Calculated properties

α-aluminum(III) oxide [R-3c], Al-site Ca, net spin 3 μB at charge +2 and 2 μB at charge +1
functional: HISS
remark: the spin is unsure; such values missed their lab check
energy of the effective phonon mode at charge +2, 1D configuration coordinate for the +2/+1 transition: 55 meV
reorganisation energy λ for q = +1, starting at the q = +2 equilibrium geometry: 1.92 eV
Huang-Rhys parameter for charge state +1, from the relaxed geometry of charge state +2: 28
energy of the effective phonon mode at charge +1, 1D configuration coordinate for the +2/+1 transition: 64 meV
emission FWHM at 0 K for electron capture in charge state +2: 0.90 eV

baddeleyite-type hafnium(IV) oxide, Hf-site Ti, net spin 1 μB at charge +1 and 0 μB at charge 0
functional: HISS
remark: such values missed their lab check
energy of the effective phonon mode at charge +1, 1D configuration coordinate for the +1/0 transition: 32 meV
reorganisation energy λ for q = 0, starting at the q = +1 equilibrium geometry: 1.51 eV
Huang-Rhys parameter for charge state 0, from the relaxed geometry of charge state +1: 40
energy of the effective phonon mode at charge 0, 1D configuration coordinate for the +1/0 transition: 33 meV
emission FWHM at 0 K for electron capture in charge state +1: 0.58 eV

β-Si3N4 [P63/m], vacancy of N, on the N site with 3 Si neighbours at a mean 1.73 Å, net spin 1 μB at charge +2 and 0 μB at charge +1
functional: r²SCAN
remark: one charge is never the lowest (negative U); one charge would lose its carrier to a band; such values missed their lab check
energy of the effective phonon mode at charge +2, 1D configuration coordinate for the +2/+1 transition: 32 meV
reorganisation energy λ for q = +1, starting at the q = +2 equilibrium geometry: 1.52 eV
Huang-Rhys parameter for charge state +1, from the relaxed geometry of charge state +2: 34
energy of the effective phonon mode at charge +1, 1D configuration coordinate for the +2/+1 transition: 41 meV
emission FWHM at 0 K for electron capture in charge state +2: 0.64 eV

indium gallium zinc oxide (InGaZnO<sub>4</sub>) [P2/m], Zn-on-In antisite defect, with its cations ordered, on the In site with 6 O neighbours at a mean 2.19 Å, net spin 2 μB at charge +1 and 1 μB at charge 0
functional: DD-r²SCAN
remark: such values missed their lab check
energy of the effective phonon mode at charge +1, 1D configuration coordinate for the +1/0 transition: 18 meV
reorganisation energy λ for q = 0, starting at the q = +1 equilibrium geometry: 1.45 eV
Huang-Rhys parameter for charge state 0, from the relaxed geometry of charge state +1: 49
energy of the effective phonon mode at charge 0, 1D configuration coordinate for the +1/0 transition: 26 meV
emission FWHM at 0 K for electron capture in charge state +1: 0.47 eV

alpha-quartz silicon(IV) oxide [P3<sub>2</sub>21], Si vacancy, net spin 1 μB at charge -3 and 0 μB at charge -4, in a metastable form at charge -3
functional: HISS
remark: an unsure charge correction; such values missed their lab check
energy of the effective phonon mode at charge -3, 1D configuration coordinate for the -3/-4 transition: 42 meV
reorganisation energy λ for q = -4, starting at the q = -3 equilibrium geometry: 1.40 eV
Huang-Rhys parameter for charge state -4, from the relaxed geometry of charge state -3: 25
energy of the effective phonon mode at charge -4, 1D configuration coordinate for the -3/-4 transition: 47 meV
emission FWHM at 0 K for electron capture in charge state -3: 0.70 eV

wurtzite ZnO [P63mc], Mn on Zn's site, net spin 3 μB at charge +2 and 4 μB at charge +1
functional: HSE06
remark: such values missed their lab check
energy of the effective phonon mode at charge +2, 1D configuration coordinate for the +2/+1 transition: 49 meV
reorganisation energy λ for q = +1, starting at the q = +2 equilibrium geometry: 1.22 eV
Huang-Rhys parameter for charge state +1, from the relaxed geometry of charge state +2: 24
energy of the effective phonon mode at charge +1, 1D configuration coordinate for the +2/+1 transition: 47 meV
emission FWHM at 0 K for electron capture in charge state +2: 0.62 eV

monoclinic gallium sesquioxide, O-site N, on the O site with 3 Ga neighbours at a mean 1.87 Å, net spin 1 μB at charge +2 and 0 μB at charge +1, in a metastable form at charge +2
functional: DD-r²SCAN
remark: such values missed their lab check
energy of the effective phonon mode at charge +2, 1D configuration coordinate for the +2/+1 transition: 31 meV
reorganisation energy λ for q = +1, starting at the q = +2 equilibrium geometry: 1.53 eV
Huang-Rhys parameter for charge state +1, from the relaxed geometry of charge state +2: 37
energy of the effective phonon mode at charge +1, 1D configuration coordinate for the +2/+1 transition: 37 meV
emission FWHM at 0 K for electron capture in charge state +2: 0.60 eV

wurtzite gallium mononitride, H-Li pair (H<sub>i</sub>–Li<sub>Ga</sub>), net spin 1 μB at charge 0 and 0 μB at charge -1
functional: DD-r²SCAN
remark: such values missed their lab check
energy of the effective phonon mode at charge 0, 1D configuration coordinate for the 0/-1 transition: 35 meV
reorganisation energy λ for q = -1, starting at the q = 0 equilibrium geometry: 0.75 eV
Huang-Rhys parameter for charge state -1, from the relaxed geometry of charge state 0: 17
energy of the effective phonon mode at charge -1, 1D configuration coordinate for the 0/-1 transition: 40 meV
emission FWHM at 0 K for electron capture in charge state 0: 0.46 eV

diamond cubic elemental silicon, H-Fe pair (H<sub>i</sub>–Fe<sub>i</sub>), net spin 3 μB at charge +2 and 2 μB at charge +1, in a metastable form at charge +2
functional: r²SCAN
remark: one charge would lose its carrier to a band; such values missed their lab check
energy of the effective phonon mode at charge +2, 1D configuration coordinate for the +2/+1 transition: 19 meV
reorganisation energy λ for q = +1, starting at the q = +2 equilibrium geometry: 0.10 eV
Huang-Rhys parameter for charge state +1, from the relaxed geometry of charge state +2: 4.3
energy of the effective phonon mode at charge +1, 1D configuration coordinate for the +2/+1 transition: 23 meV

monoclinic ZrO2 [P21/c], Co on Zr's site, net spin 4 μB at charge +1 and 5 μB at charge 0
functional: DD-r²SCAN
remark: the same atoms are lower as another defect; the spin is unsure; such values missed their lab check
energy of the effective phonon mode at charge +1, 1D configuration coordinate for the +1/0 transition: 38 meV
reorganisation energy λ for q = 0, starting at the q = +1 equilibrium geometry: 1.10 eV
Huang-Rhys parameter for charge state 0, from the relaxed geometry of charge state +1: 23
energy of the effective phonon mode at charge 0, 1D configuration coordinate for the +1/0 transition: 42 meV
emission FWHM at 0 K for electron capture in charge state +1: 0.60 eV

zinc-blende SiGe [F-43m], Ni on Si's site, an ordered alloy, net spin 1 μB at charge +1 and 2 μB at charge 0
functional: HSE06
remark: the same atoms are lower as another defect; the spin is unsure; such values missed their lab check
energy of the effective phonon mode at charge +1, 1D configuration coordinate for the +1/0 transition: 13 meV
reorganisation energy λ for q = 0, starting at the q = +1 equilibrium geometry: 0.07 eV
Huang-Rhys parameter for charge state 0, from the relaxed geometry of charge state +1: 5.0
energy of the effective phonon mode at charge 0, 1D configuration coordinate for the +1/0 transition: 14 meV
emission FWHM at 0 K for electron capture in charge state +1: 0.08 eV

ordered Hf<sub>0.5</sub>Zr<sub>0.5</sub>O<sub>2</sub> [Pc], Hf-site Cu, net spin 3 μB at charge +2 and 4 μB at charge +1, in a metastable form at charge +2
functional: HSE06
remark: the same atoms are lower as another defect; may be a broken-symmetry spin state; one charge is never the lowest (negative U); the spin is unsure; such values missed their lab check
energy of the effective phonon mode at charge +2, 1D configuration coordinate for the +2/+1 transition: 26 meV
reorganisation energy λ for q = +1, starting at the q = +2 equilibrium geometry: 0.98 eV
Huang-Rhys parameter for charge state +1, from the relaxed geometry of charge state +2: 27
energy of the effective phonon mode at charge +1, 1D configuration coordinate for the +2/+1 transition: 29 meV

hexagonal lanthanum sesquioxide, La-site Y, net spin 1 μB at charge +1 and 0 μB at charge 0
functional: DD-r²SCAN
remark: such values missed their lab check
energy of the effective phonon mode at charge +1, 1D configuration coordinate for the +1/0 transition: 22 meV
reorganisation energy λ for q = 0, starting at the q = +1 equilibrium geometry: 1.15 eV
Huang-Rhys parameter for charge state 0, from the relaxed geometry of charge state +1: 42
energy of the effective phonon mode at charge 0, 1D configuration coordinate for the +1/0 transition: 23 meV
emission FWHM at 0 K for electron capture in charge state +1: 0.46 eV

zinc-blende aluminium arsenide [F-43m], Al-site Co, net spin 2 μB at charge 0 and 3 μB at charge -1
functional: HSE06
remark: such values missed their lab check
energy of the effective phonon mode at charge 0, 1D configuration coordinate for the 0/-1 transition: 17 meV
reorganisation energy λ for q = -1, starting at the q = 0 equilibrium geometry: 0.12 eV
Huang-Rhys parameter for charge state -1, from the relaxed geometry of charge state 0: 5.5
energy of the effective phonon mode at charge -1, 1D configuration coordinate for the 0/-1 transition: 20 meV
emission FWHM at 0 K for electron capture in charge state 0: 0.14 eV

zinc-blende gallium monoarsenide [F-43m], Ga vacancy, net spin 1 μB at charge -2 and 0 μB at charge -3
functional: DD-r²SCAN
remark: such values missed their lab check
energy of the effective phonon mode at charge -2, 1D configuration coordinate for the -2/-3 transition: 11 meV
reorganisation energy λ for q = -3, starting at the q = -2 equilibrium geometry: 0.24 eV
Huang-Rhys parameter for charge state -3, from the relaxed geometry of charge state -2: 17
energy of the effective phonon mode at charge -3, 1D configuration coordinate for the -2/-3 transition: 14 meV
emission FWHM at 0 K for electron capture in charge state -2: 0.16 eV

4H-carborundum [P6<sub>3</sub>mc], O interstitial, net spin 1 μB at charge +1 and 0 μB at charge 0, in a metastable form at charge 0
functional: HSE06
remark: such values missed their lab check
energy of the effective phonon mode at charge +1, 1D configuration coordinate for the +1/0 transition: 43 meV
reorganisation energy λ for q = 0, starting at the q = +1 equilibrium geometry: 1.40 eV
Huang-Rhys parameter for charge state 0, from the relaxed geometry of charge state +1: 21
energy of the effective phonon mode at charge 0, 1D configuration coordinate for the +1/0 transition: 64 meV